Relaxed structures from a DFT study of the reaction O-H* + ZnEt2 → O-ZnEt* + C2H6 (first ligand exchange) on amorphous HfO2 with 6.7 OH per nm²

They can include metastable forms and reference structures, such as a clean host or a free molecule. Learned potentials proposed many of the starting structures, and made any amorphous part.

A slab (C2H18Hf28O63Zn), relaxed in r2SCAN+rVV10 with the first 49 atoms held:
112
Lattice="11.0452 0 0 -0.3012 10.8186 0 0 0 30" pbc="T T F"
H 3.936 6.808 6
O 4.146 7.474 6.655
H 0.503 1.544 7.021
H 2.618 3.776 7.006
O 1.034 0.885 7.479
O 1.971 3.436 7.627
H 6.892 8.544 7.691
O 1.544 9.102 7.87
O 9.528 8.735 8.066
Hf 3.057 7.979 8.209
H 4.377 10.627 8.22
O 2.018 6.307 8.3
O 4.565 9.685 8.312
O 6.901 8.256 8.61
Hf -0.088 9.996 8.558
O 10.165 4.413 8.75
Hf 2.333 1.742 8.914
O 4.261 1.958 8.916
Hf 1.026 4.792 8.981
H 6.879 6.044 8.958
O 9.872 0.572 9.287
O 6.962 5.309 9.578
O 7.57 2.533 9.751
Hf 8.725 8.243 9.782
O 1.72 0.124 9.932
Hf 5.617 9.168 10.042
O 1.548 3.061 10.13
Hf 8.717 4.309 10.109
O 3.958 7.954 10.117
Hf 5.618 2.347 10.356
O 9.403 6.454 10.39
O 10.53 9.066 10.431
O 5.564 0.263 10.567
Hf 8.797 1.012 10.78
O 7.66 9.826 10.836
O 0.983 5.385 10.872
O 5.046 4.194 10.951
O 6.887 7.56 10.973
O 9.74 2.813 11.216
Hf 6.206 5.764 11.69
O 1.466 8.172 11.661
Hf 0.732 10.249 11.7
Hf -0.152 6.857 11.828
Hf 0.517 3.438 11.92
O 7.726 4.499 11.956
O 4.279 2.08 12.061
O 6.846 1.814 12.203
Hf 3.387 7.977 12.179
O 5.192 9.052 12.168
O 9.97 0.166 12.256
O 0.991 1.484 12.346
O 4.175 6.12 12.336
O 2.794 10.185 12.55
Hf 5.15 0.3 12.642
O 10.293 5.044 12.596
Hf 4.03 3.98 12.797
O 9.411 8.1 12.814
Hf 7.384 8.688 12.751
O 2.073 3.936 13.143
O 6.759 6.881 13.459
O 6.704 10.457 13.49
Hf 7.49 3.136 13.589
O 5.803 4.291 13.579
O 0.459 9.911 13.735
O 0.415 6.87 13.918
Hf 10.786 1.06 13.985
O -0.074 3.155 14.21
O 8.863 1.731 14.255
O 3.021 8.127 14.254
O 4.448 0.146 14.53
Hf 10.255 5.155 14.58
O 8.3 4.719 14.816
H 5.758 4.987 14.819
Hf 10.174 8.611 14.76
Hf 2.274 10.11 14.759
O 7.912 8.742 14.885
O 3.885 2.881 15.049
O 3.21 5.246 15.008
Hf 7.894 0.156 15.141
O 1.558 1.231 15.075
O 6.568 1.896 15.058
Hf 1.856 3.319 15.117
Hf 7.486 6.659 15.368
Hf 1.934 6.817 15.382
O 9.609 10.52 15.387
O 9.512 6.843 15.623
O 0.77 5.043 15.818
O 5.842 5.418 15.753
O 0.996 8.631 15.874
Hf 4.912 1.45 16.075
Hf 4.195 4.679 16.743
O 3.123 10.772 16.71
O 6.22 10.807 16.724
H 6.001 9.941 17.087
O 2.397 3.545 17.188
O 2.991 6.445 17.213
O 6.971 7.282 17.241
H 8.711 2.898 17.289
H 2.804 0.068 17.436
O 5.092 2.926 17.438
H 1.698 4.088 17.575
H 7.617 7.793 17.736
H 9.5 5.255 17.815
H 3.07 6.943 18.029
Zn 6.648 3.876 18.177
H 5.832 6.191 18.184
C 8.511 3.353 18.269
O 5.345 5.361 18.371
H 10.562 4.061 18.552
C 9.535 4.452 18.556
H 8.608 2.545 19.001
H 9.373 4.912 19.533
